Simulation summary

- CrCo₂(010) (Cmcm, #63), slab thickness = 6.4 Å: AM05 density of states within about 0.2 eV of the Fermi level 1.364 states/eV per atom, spin polarisation near the Fermi level -13.49 %, largest spin moment on one atom 0.911 μB